{"compound": "Sn₄RuSr", "space_group": "No. 140", "system": "(114)-oriented surface", "method": "DFT-r2SCAN", "work function [eV]": 3.7}